compound & symmetry & theory & result & expt. \\
\hline
TaMo2 & I4/mmm & r²SCAN & number of electrons in occupied 5d states per Ta atom 3.9; Ta 5d-band center vs. EF (occupied states) -2.40 eV; number of electrons in occupied 4d states per Mo atom 5.2; Mo 4d-band center vs. EF (occupied states) -2.44 eV & - \\
TlCuPaS₃ & #63 & r²SCAN & energy offset ΔE to the next same-spin valence band 0.00 eV & - \\
BaLaAgTe₃ & #63 & r2SCAN+rVV10 & average Bader charge of Ag 0.00 e; average Bader charge of Ba 1.43 e; average Bader charge of La 1.73 e; average Bader charge of Te -1.05 e & - \\
C₁₂H₁₄Br₂N₂Zn & #15 & r2SCAN+rVV10 & effective mass of holes in the b direction 1.8 m0; hole effective mass at 3° from the a* axis 9.6 m0 & - \\
V₆Mo & #12 & r²SCAN & NN V–V separation 2.56 angstrom; first-neighbor distance r(V–Mo) 2.58 angstrom & - \\
Ba₆GaI₅ & #12 & r2SCAN+rVV10 & average Bader charge of Ba 1.19 e; average Bader charge of Ga -2.28 e; average Bader charge of I -0.97 e & - \\
CuGaCrO₄ & #91 & r2SCAN+U & hole effective mass along the c axis 4.3 m0 & - \\
PdCuGa & #12 & r²SCAN & atomic volume 13.6 Å3/atom & - \\
Ce₆AmO₁₂ & #148 & r2SCAN+U & Ce 5d projected DOS at the Fermi level (states/eV per Ce atom) 0.036; Ce 4f projected DOS at the Fermi level (states/eV per Ce atom) 3.39; Am 6d projected DOS at the Fermi level (states/eV per Am atom) 0.078; Am 5f projected DOS at the Fermi level (states/eV per Am atom) 0.69; O 2p projected DOS at the Fermi level (states/eV per O atom) 0.048 & - \\
Eu₂Ge₂Se₅ & #14 & r2SCAN+rVV10 & energy above the hull (EAH) 0.0 meV per atom; atomisation energy per atom 4.16 eV/atom; density ρ 6.09 g/cm3 & density 5.96 g/cm³ (monoclinic, powder, calculated from X-ray cell) \\
V₄Ru₅Zn & #123 & r²SCAN & MFA critical temperature Tc 176 K; Weiss temperature 176 K & - \\
Cr₂GeO₄F₂ & #62 & HSE & largest magnitude of the magnetisation integrated over one Cr-centred atomic sphere 2.41 μ_B & - \\
BaCuCm₂O₅ & #127 & r2SCAN shifted to the HSE06 gap & E_onset (direct absorption, α = 1/μm) 3.77 eV; calculated absorption edge offset above Eg 0.40 eV; E_onset (direct absorption, α = 10/μm) 4.03 eV; absorption coefficient at 589 nm from direct transitions 0.00 per μm; η_max of an ideal 0.5 μm thick solar cell (direct transitions only) 0.4 % & - \\
MnRuRhSb & F-43m & r²SCAN & E_form -0.37 eV/atom & - \\
ZrNbMn₄ & #160 & r²SCAN & relative change in magnetic moment per unit volumetric strain, (dM/M)/(dV/V) 1.51; modulus of hydrostatic compression 86.5 GPa & - \\
Ca₅SnTe₆ & #12 & r2SCAN+rVV10 & bulk modulus 42 GPa & - \\
Sr2Pd5Sb2 & P4/mmm & r²SCAN & Fermi-level DOS including spin-orbit effects 0.41 per eV per atom & - \\
Cu₃SiS₄ & #31 & r²SCAN & real part ε1 of the complex permittivity for 633 nm light 4.6; imaginary part of the relative permittivity at 633 nm 0.61 & - \\
Na₂AgIrF₈ & #10 & r²SCAN & electron DOS effective mass 17 m0; effective conduction band density of states (300 K) 1.7e+21 per cm³; energy separation to the next conduction band of the same spin 0.00 eV; mdh* 21 m0; hole effective density of states (Nv) at room temperature 2.5e+21 per cm³; energy offset ΔE to the next same-spin valence band 0.09 eV & - \\
Zr3CuZn2 & P4/mmm & r²SCAN & average Bader charge of Zr 1.14 e; average Bader charge of Cu -1.21 e; average Bader charge of Zn -1.10 e & - \\
Sc₄NiZn₃ & #123 & r²SCAN & free-carrier plasma frequency 4.48 eV; Fermi velocity vF (rms) 4.41 ×10⁵ m/s; resistivity–mean free path product (ρλ) 11.4 ×10⁻¹⁶ Ω m²; minimum plasma frequency 4.11 eV; Drude plasma energy (maximum over directions) 4.65 eV; resistivity–mean free path product along the best axis 10.7 ×10⁻¹⁶ Ω m² & - \\
CoTi₃S₆ & #163 & r²SCAN & Co 3d projected DOS at the Fermi level (states/eV per Co atom) 0.33; Ti 3d projected DOS at the Fermi level (states/eV per Ti atom) 0.93; S 3p projected DOS at the Fermi level (states/eV per S atom) 0.087 & - \\
V2IrPd & P4/mmm & r²SCAN & 450 nm reflectance 58 %; 550 nm reflectance 61 %; 633 nm reflectance 66 %; 650 nm reflectance 66 % & - \\
Tl₂CeF₆ & #71 & HSE & calculated bandgap energy 2.65 eV & - \\
CoSbS & #61 & r²SCAN & elastic constant C44 73.5 GPa; elastic constant C55 80.6 GPa; elastic constant C66 84.0 GPa & - \\
Rb₂AlPu₃O₁₂ & #166 & r²SCAN & electron effective mass 5.90 m0 & - \\
RbK₂CdH₅ & #140 & r2SCAN shifted to the HSE06 gap & E_onset (direct absorption, α = 1/μm) 4.39 eV; calculated absorption edge offset above Eg 0.07 eV; E_onset (direct absorption, α = 10/μm) 5.09 eV; absorption coefficient at 589 nm from direct transitions 0.00 per μm; η_max of an ideal 0.5 μm thick solar cell (direct transitions only) 0.0 % & - \\
Cu2CdI3Br & Cm & r2SCAN+rVV10 & atomic volume 30.9 Å3/atom & - \\
SrCo(SO4)2 & R-3 & r2SCAN+U & magnetization M 0.25 μ_B/atom & - \\
Na₄Ag₂AsP & #38 & r²SCAN & first-neighbor distance r(Ag–P) 2.44 angstrom; first-neighbor distance r(Ag–As) 2.54 angstrom; first-neighbor distance r(Na–As) 3.00 angstrom; first-neighbor distance r(Na–P) 3.00 angstrom & - \\
NaInSiS₄ & #63 & r2SCAN shifted to the HSE06 gap & calculated absorption edge offset above Eg 0.62 eV; E_onset (direct absorption, α = 10/μm) 4.42 eV; absorption coefficient at 589 nm from direct transitions 0.00 per μm; η_max of an ideal 0.5 μm thick solar cell (direct transitions only) 2.3 % & - \\
Y₄Ga₂O₉ & #14 & r²SCAN & bulk/shear modulus ratio 1.88; longitudinal sound velocity 6.44 km/s; transverse acoustic velocity 3.59 km/s; vm 4.00 km/s; Debye temp. 495 K; theoretical minimum κL 1.3 W/mK & - \\